Calculated properties

Q: What does DFT (r2SCAN) give for AuAsOS [P21, No. 4]?
A: The wavenumber of the most intense infrared band is 663 cm-1, the integrated intensity of the strongest infrared absorption band is 1313 km/mol, the sum of IR intensities is 2312 km/mol and the highest polar longitudinal optical phonon frequency is 818 cm-1.

Q: What does DFT (r2SCAN) give for BaHg2O2Cl2 [P4/mbm, No. 127]?
A: The wavenumber of the most intense infrared band is 520 cm-1, the integrated intensity of the strongest infrared absorption band is 975 km/mol, the sum of IR intensities is 1997 km/mol and the highest polar longitudinal optical phonon frequency is 560 cm-1.

Q: What does r2SCAN+U and HSE06 give for TlFeO3 [Pnma, No. 62]?
A: The wavenumber of the most intense infrared band is 292 cm-1, the integrated intensity of the strongest infrared absorption band is 942 km/mol, the sum of IR intensities is 5203 km/mol and the highest polar longitudinal optical phonon frequency is 618 cm-1.

Q: What does DFT (r2SCAN) give for Ca3Al3N5 [P-1]?
A: The wavenumber of the most intense infrared band is 601 cm-1, the integrated intensity of the strongest infrared absorption band is 2195 km/mol, the sum of IR intensities is 11254 km/mol and the highest polar longitudinal optical phonon frequency is 873 cm-1.

Q: What does r2SCAN and HSE06 give for Gd2Ti2O7 [Cmc21, No. 36]?
A: The wavenumber of the most intense infrared band is 293 cm-1, the integrated intensity of the strongest infrared absorption band is 1656 km/mol, the sum of IR intensities is 14117 km/mol and the highest polar longitudinal optical phonon frequency is 889 cm-1.

Q: What does DFT (r2SCAN) give for Ca2P2Se6 [P21/c, No. 14]?
A: The wavenumber of the most intense infrared band is 448 cm-1, the integrated intensity of the strongest infrared absorption band is 372 km/mol, the sum of IR intensities is 2140 km/mol and the highest polar longitudinal optical phonon frequency is 475 cm-1.

Q: What does r2SCAN+U+rVV10 and HSE06 give for MnTa2S6 [P-1, No. 2]?
A: The wavenumber of the most intense infrared band is 130 cm-1, the integrated intensity of the strongest infrared absorption band is 1699 km/mol, the sum of IR intensities is 5142 km/mol and the highest polar longitudinal optical phonon frequency is 428 cm-1.

Q: What does r2SCAN+rVV10 and r2SCAN give for SrLa2Te4 [Cmcm, No. 63]?
A: The wavenumber of the most intense infrared band is 119 cm-1, the integrated intensity of the strongest infrared absorption band is 599 km/mol, the sum of IR intensities is 1664 km/mol and the highest polar longitudinal optical phonon frequency is 173 cm-1.

Task: estimate the DFT (r2SCAN) result for Li5ReO6 [C2/m, No. 12].
Answer: wavenumber of the most intense infrared band 292 cm-1, integrated intensity of the strongest infrared absorption band 1693 km/mol, sum of IR intensities 9890 km/mol and highest polar longitudinal optical phonon frequency 803 cm-1

Q: What does DFT (r2SCAN) give for Ca2Al(SO4)2ClF2·4H2O [I4/m]?
A: The wavenumber of the most intense infrared band is 3476 cm-1, the integrated intensity of the strongest infrared absorption band is 7840 km/mol, the sum of IR intensities is 22421 km/mol and the highest polar longitudinal optical phonon frequency is 3551 cm-1.

Task: estimate the DFT (r2SCAN) result for LiHoP4O12 [C2/c, No. 15].
Answer: wavenumber of the most intense infrared band 1037 cm-1, integrated intensity of the strongest infrared absorption band 2845 km/mol, sum of IR intensities 13270 km/mol and highest polar longitudinal optical phonon frequency 1339 cm-1

Q: What does DFT (r2SCAN) give for Sr2InAlO5 [Cmc21, No. 36]?
A: The wavenumber of the most intense infrared band is 384 cm-1, the integrated intensity of the strongest infrared absorption band is 844 km/mol, the sum of IR intensities is 5662 km/mol and the highest polar longitudinal optical phonon frequency is 812 cm-1.

Task: estimate the DFT (r2SCAN) result for ScGa(BO3)2 [R-3, No. 148].
Answer: wavenumber of the most intense infrared band 1230 cm-1, integrated intensity of the strongest infrared absorption band 5335 km/mol, sum of IR intensities 9709 km/mol and highest polar longitudinal optical phonon frequency 1399 cm-1

Q: What does DFT (r2SCAN) give for Ca10V6O25 [P-6]?
A: The wavenumber of the most intense infrared band is 826 cm-1, the integrated intensity of the strongest infrared absorption band is 8158 km/mol, the sum of IR intensities is 28484 km/mol and the highest polar longitudinal optical phonon frequency is 934 cm-1.

Q: What does DFT (r2SCAN) give for Cu2C5NH4SBr [Pc]?
A: The wavenumber of the most intense infrared band is 1610 cm-1, the integrated intensity of the strongest infrared absorption band is 491 km/mol, the sum of IR intensities is 1324 km/mol and the highest polar longitudinal optical phonon frequency is 3186 cm-1.

Q: What does r2SCAN+U and HSE06 give for NbV2O6 [P1, No. 1]?
A: The wavenumber of the most intense infrared band is 583 cm-1, the integrated intensity of the strongest infrared absorption band is 2751 km/mol, the sum of IR intensities is 13256 km/mol and the highest polar longitudinal optical phonon frequency is 910 cm-1.